Simulation summary

[HSE06] 4H-silicon carbide, Mo(Si), most stable geometry for each charge state (remark: not checked against measurements): change in formation energy at a hydrostatic volume change of -1.5% (charge 0) = 162 meV, change in formation energy at a hydrostatic volume change of +1.5% (charge 0) = -157 meV, change in formation energy at -2% biaxial strain in the (001) plane (charge 0) = 454 meV, change in formation energy at +2% biaxial strain in the (001) plane (charge 0) = -457 meV, change in formation energy at -1% strain under uniaxial stress along [100] in the most favourable orientation (charge 0) = 88 meV, change in formation energy at +1% strain under uniaxial stress along [100] in the most favourable orientation (charge 0) = -93 meV
[HSE06] m-hafnium oxide, H(i)–O(i) pair, most stable geometry for each charge state (remark: not checked against measurements): change in formation energy at a hydrostatic volume change of -1.5% (charge -1, Fermi level at the valence band top) = 108 meV, change in formation energy at a hydrostatic volume change of +1.5% (charge -1, Fermi level at the valence band top) = -77 meV, change in formation energy at -2% biaxial strain in the (001) plane (charge -1, Fermi level at the valence band top) = 112 meV, change in formation energy at +2% biaxial strain in the (001) plane (charge -1, Fermi level at the valence band top) = -37 meV, change in formation energy at -1% strain under uniaxial stress along [100] (charge -1, Fermi level at the valence band top) = 7 meV, change in formation energy at +1% strain under uniaxial stress along [100] (charge -1, Fermi level at the valence band top) = 0 meV
[HSE06] β-gallium oxide (#12), Cr(Ga), most stable geometry for each charge state (remark: the supercell may bias an open shell's anisotropy; not checked against measurements): change in formation energy at a hydrostatic volume change of -1.5% (charge +2, Fermi level at the valence band top) = 22 meV, change in formation energy at a hydrostatic volume change of +1.5% (charge +2, Fermi level at the valence band top) = -27 meV, change in formation energy at -2% biaxial strain in the (001) plane (charge +2, Fermi level at the valence band top) = 9 meV, change in formation energy at +2% biaxial strain in the (001) plane (charge +2, Fermi level at the valence band top) = 136 meV, change in formation energy at -1% strain under uniaxial stress along [100] (charge +2, Fermi level at the valence band top) = 1 meV, change in formation energy at +1% strain under uniaxial stress along [100] (charge +2, Fermi level at the valence band top) = -3 meV
[HSE06] monoclinic IGZO (#10), Vac(O)–Vac(O) pair, cation-ordered cell, minimum-energy defect configuration for every charge state (remark: not checked against measurements): change in formation energy at a hydrostatic volume change of -1.5% (charge +2, Fermi level at the valence band top) = 97 meV, change in formation energy at a hydrostatic volume change of +1.5% (charge +2, Fermi level at the valence band top) = -120 meV, change in formation energy at -2% biaxial strain in the (001) plane (charge +2, Fermi level at the valence band top) = -449 meV, change in formation energy at +2% biaxial strain in the (001) plane (charge +2, Fermi level at the valence band top) = 289 meV, change in formation energy at -1% strain under uniaxial stress along [100] (charge +2, Fermi level at the valence band top) = 33 meV, change in formation energy at +1% strain under uniaxial stress along [100] (charge +2, Fermi level at the valence band top) = -47 meV
[HSE06] beta-silicon nitride, Pt(Si), most stable geometry for each charge state (remark: not checked against measurements): change in formation energy at a hydrostatic volume change of -1.5% (charge 0) = 133 meV, change in formation energy at a hydrostatic volume change of +1.5% (charge 0) = -138 meV, change in formation energy at -2% biaxial strain in the (001) plane (charge 0) = 295 meV, change in formation energy at +2% biaxial strain in the (001) plane (charge 0) = -372 meV, change in formation energy at -1% strain under uniaxial stress along [100] in the most favourable orientation (charge 0) = -64 meV, change in formation energy at +1% strain under uniaxial stress along [100] in the most favourable orientation (charge 0) = -231 meV
[HSE06] wurtzite gallium nitride, B(Ga)–Li(Ga) pair, most stable geometry for each charge state (remark: not checked against measurements): change in formation energy at a hydrostatic volume change of -1.5% (charge -1, Fermi level at the valence band top) = -204 meV, change in formation energy at a hydrostatic volume change of +1.5% (charge -1, Fermi level at the valence band top) = 185 meV, change in formation energy at -2% biaxial strain in the (001) plane (charge -1, Fermi level at the valence band top) = -491 meV, change in formation energy at +2% biaxial strain in the (001) plane (charge -1, Fermi level at the valence band top) = 206 meV, change in formation energy at -1% strain under uniaxial stress along [100] in the most favourable orientation (charge -1, Fermi level at the valence band top) = -133 meV, change in formation energy at +1% strain under uniaxial stress along [100] in the most favourable orientation (charge -1, Fermi level at the valence band top) = 1 meV
[HSE06] bixbyite indium oxide, N(O)–N(O) pair, most stable geometry for each charge state (remark: the supercell may bias an open shell's anisotropy; not checked against measurements): change in formation energy at a hydrostatic volume change of -1.5% (charge +3, Fermi level at the valence band top) = 228 meV, change in formation energy at a hydrostatic volume change of +1.5% (charge +3, Fermi level at the valence band top) = -229 meV, change in formation energy at -2% biaxial strain in the (001) plane in the most favourable orientation (charge +3, Fermi level at the valence band top) = 279 meV, change in formation energy at +2% biaxial strain in the (001) plane in the most favourable orientation (charge +3, Fermi level at the valence band top) = -314 meV, change in formation energy at -1% strain under uniaxial stress along [110] in the most favourable orientation (charge +3, Fermi level at the valence band top) = 14 meV, change in formation energy at +1% strain under uniaxial stress along [110] in the most favourable orientation (charge +3, Fermi level at the valence band top) = -64 meV
[HSE06] diamond cubic silicon, Be(Si), most stable geometry for each charge state: change in formation energy at a hydrostatic volume change of -1.5% (charge -1, Fermi level at the valence band top) = -64 meV, change in formation energy at a hydrostatic volume change of +1.5% (charge -1, Fermi level at the valence band top) = 56 meV, change in formation energy at -2% biaxial strain in the (001) plane in the most favourable orientation (charge -1, Fermi level at the valence band top) = -298 meV, change in formation energy at +2% biaxial strain in the (001) plane in the most favourable orientation (charge -1, Fermi level at the valence band top) = -154 meV, change in formation energy at -1% strain under uniaxial stress along [110] in the most favourable orientation (charge -1, Fermi level at the valence band top) = -152 meV, change in formation energy at +1% strain under uniaxial stress along [110] in the most favourable orientation (charge -1, Fermi level at the valence band top) = -41 meV
[HSE06] wurtzite aluminum nitride (#186), Ge(Al)–Si(Al) pair, most stable geometry for each charge state (remark: the pair may not be bound; not checked against measurements): change in formation energy at a hydrostatic volume change of -1.5% (charge +2, Fermi level at the valence band top) = -43 meV, change in formation energy at a hydrostatic volume change of +1.5% (charge +2, Fermi level at the valence band top) = 44 meV, change in formation energy at -2% biaxial strain in the (001) plane (charge +2, Fermi level at the valence band top) = -466 meV, change in formation energy at +2% biaxial strain in the (001) plane (charge +2, Fermi level at the valence band top) = 488 meV, change in formation energy at -1% strain under uniaxial stress along [100] in the most favourable orientation (charge +2, Fermi level at the valence band top) = -93 meV, change in formation energy at +1% strain under uniaxial stress along [100] in the most favourable orientation (charge +2, Fermi level at the valence band top) = 91 meV
[HSE06] cubic indium phosphide (#216), O(P)–H(i) pair, most stable geometry for each charge state: change in formation energy at a hydrostatic volume change of -1.5% (charge +2, Fermi level at the valence band top) = 80 meV, change in formation energy at a hydrostatic volume change of +1.5% (charge +2, Fermi level at the valence band top) = -86 meV, change in formation energy at -2% biaxial strain in the (001) plane in the most favourable orientation (charge +2, Fermi level at the valence band top) = 153 meV, change in formation energy at +2% biaxial strain in the (001) plane in the most favourable orientation (charge +2, Fermi level at the valence band top) = 91 meV, change in formation energy at -1% strain under uniaxial stress along [110] in the most favourable orientation (charge +2, Fermi level at the valence band top) = 85 meV, change in formation energy at +1% strain under uniaxial stress along [110] in the most favourable orientation (charge +2, Fermi level at the valence band top) = 23 meV
[HSE06] hexagonal La2O3 (P-3m1), C on O's site, in its lowest form at each charge (remark: not checked against measurements): change in formation energy at a hydrostatic volume change of -1.5% (charge -2, Fermi level at the valence band top) = 134 meV, change in formation energy at a hydrostatic volume change of +1.5% (charge -2, Fermi level at the valence band top) = -134 meV, change in formation energy at -2% biaxial strain in the (001) plane (charge -2, Fermi level at the valence band top) = 46 meV, change in formation energy at +2% biaxial strain in the (001) plane (charge -2, Fermi level at the valence band top) = -296 meV, change in formation energy at -1% strain under uniaxial stress along [100] in the most favourable orientation (charge -2, Fermi level at the valence band top) = -52 meV, change in formation energy at +1% strain under uniaxial stress along [100] in the most favourable orientation (charge -2, Fermi level at the valence band top) = -38 meV
[HSE06] zircon-type hafnium silicate, Vac(O), most stable geometry for each charge state (remark: not checked against measurements): change in formation energy at a hydrostatic volume change of -1.5% (charge +2, Fermi level at the valence band top) = 43 meV, change in formation energy at a hydrostatic volume change of +1.5% (charge +2, Fermi level at the valence band top) = -54 meV, change in formation energy at -2% biaxial strain in the (001) plane (charge +2, Fermi level at the valence band top) = 56 meV, change in formation energy at +2% biaxial strain in the (001) plane (charge +2, Fermi level at the valence band top) = -102 meV, change in formation energy at -1% strain under uniaxial stress along [100] in the most favourable orientation (charge +2, Fermi level at the valence band top) = -68 meV, change in formation energy at +1% strain under uniaxial stress along [100] in the most favourable orientation (charge +2, Fermi level at the valence band top) = -118 meV
[HSE06] diamond (carbon), N(C)–Vac(C) pair, most stable geometry for each charge state: change in formation energy at a hydrostatic volume change of -1.5% (charge -1, Fermi level at the valence band top) = -9 meV, change in formation energy at a hydrostatic volume change of +1.5% (charge -1, Fermi level at the valence band top) = -2 meV, change in formation energy at -2% biaxial strain in the (001) plane in the most favourable orientation (charge -1, Fermi level at the valence band top) = -226 meV, change in formation energy at +2% biaxial strain in the (001) plane in the most favourable orientation (charge -1, Fermi level at the valence band top) = -314 meV, change in formation energy at -1% strain under uniaxial stress along [110] in the most favourable orientation (charge -1, Fermi level at the valence band top) = -106 meV, change in formation energy at +1% strain under uniaxial stress along [110] in the most favourable orientation (charge -1, Fermi level at the valence band top) = -111 meV
[HSE06] corundum (alumina), Ag(Al), most stable geometry for each charge state (remark: the supercell may bias an open shell's anisotropy; not checked against measurements): change in formation energy at a hydrostatic volume change of -1.5% (charge -1, Fermi level at the valence band top) = 286 meV, change in formation energy at a hydrostatic volume change of +1.5% (charge -1, Fermi level at the valence band top) = -280 meV, change in formation energy at -2% biaxial strain in the (001) plane (charge -1, Fermi level at the valence band top) = 594 meV, change in formation energy at +2% biaxial strain in the (001) plane (charge -1, Fermi level at the valence band top) = -800 meV, change in formation energy at -1% strain under uniaxial stress along [100] in the most favourable orientation (charge -1, Fermi level at the valence band top) = 72 meV, change in formation energy at +1% strain under uniaxial stress along [100] in the most favourable orientation (charge -1, Fermi level at the valence band top) = -174 meV
[HSE06] HfZrO4 (Pc), Ti on Hf's site next to interstitial H, an ordered alloy, in its lowest form at each charge (remark: not checked against measurements): change in formation energy at a hydrostatic volume change of -1.5% (charge +1, Fermi level at the valence band top) = -76 meV, change in formation energy at a hydrostatic volume change of +1.5% (charge +1, Fermi level at the valence band top) = 50 meV, change in formation energy at -2% biaxial strain in the (001) plane (charge +1, Fermi level at the valence band top) = -173 meV, change in formation energy at +2% biaxial strain in the (001) plane (charge +1, Fermi level at the valence band top) = 15 meV, change in formation energy at -1% strain under uniaxial stress along [100] (charge +1, Fermi level at the valence band top) = 3 meV, change in formation energy at +1% strain under uniaxial stress along [100] (charge +1, Fermi level at the valence band top) = -15 meV
[HSE06] B1 magnesium oxide, Li(Mg), most stable geometry for each charge state (remark: not checked against measurements): change in formation energy at a hydrostatic volume change of -1.5% (charge -1, Fermi level at the valence band top) = 3 meV, change in formation energy at a hydrostatic volume change of +1.5% (charge -1, Fermi level at the valence band top) = -6 meV, change in formation energy at -2% biaxial strain in the (001) plane in the most favourable orientation (charge -1, Fermi level at the valence band top) = -65 meV, change in formation energy at +2% biaxial strain in the (001) plane in the most favourable orientation (charge -1, Fermi level at the valence band top) = -57 meV, change in formation energy at -1% strain under uniaxial stress along [110] in the most favourable orientation (charge -1, Fermi level at the valence band top) = -33 meV, change in formation energy at +1% strain under uniaxial stress along [110] in the most favourable orientation (charge -1, Fermi level at the valence band top) = -49 meV